orthorhombic iridium monosilicide (Pnma, orthorhombic), randomly placed Ir vacancies, 6.0 defects per 100 lattice sites, i.e. 12% of the Ir sublattice by DFT (PBEsol) → d_min(Ir–Ir) 2.76 Å, minimum interatomic distance r_min for Ir-Si pairs 2.29 Å, d_min(Si–Si) 2.42 Å